{"formula": "monoclinic MgSn₅S₆", "sg": "C2/m, monoclinic", "xc": "GGA-PBEsol", "formation enthalpy [eV atom⁻¹]": -0.60}